DFT results

HSE06 gives a Sn_i^{0} center in Mg9InSn2 (No. 123) (24-atom cell) (remark: doubtful) a density of states within about 0.4 eV of the Fermi level of 0.322 states/eV per atom.
LDA gives TiHfPt2Se8 (No. 10) a density of states within about 0.4 eV of the Fermi level of 0.336 states/eV per atom.
r²SCAN predicts that a Pb_Ta center in Ta4N5 (No. 87) (1 in 16) has a density of states within about 0.4 eV of the Fermi level of 0.194 states/eV per atom.
r²SCAN predicts that a neutral Al-on-N antisite in Y9Al3N2 (P-3m1) (28-atom cell) has a density of states within about 0.4 eV of the Fermi level of 0.650 states/eV per atom.